First-principles data

With PBEsol+DMFT, we obtain for the (10-10) facet of Co5Mo (P-62m, No. 189) (7.5 Å film) a calculated VBM–CBM gap of 0.00 eV. Calculations on Bi_Te (next to 3 Cd and 1 Mg) in Cd2Mg2STe3 (P1, No. 1) (1 in 12) with LDA yield a calculated largest eigenvalue gap in the neighborhood of the Fermi level of 0.366 eV and a calculated energy of the lowest unoccupied state relative to the highest occupied state of 0.000 eV.